Simulation summary

Q: What does r²SCAN+rVV10 shifted to the HSE06 gap give for C34H42Si4 (P-1)?
A: The theoretical absorption onset relative to the band gap is 0.10 eV, the direct absorption edge (α = 10 μm⁻¹) is 2.31 eV, the optical absorption coefficient for vertical transitions at a wavelength of 589 nm is 5.8 per μm and the ideal solar cell efficiency η (thickness L = 0.5 μm, direct absorption) is 18.9 %.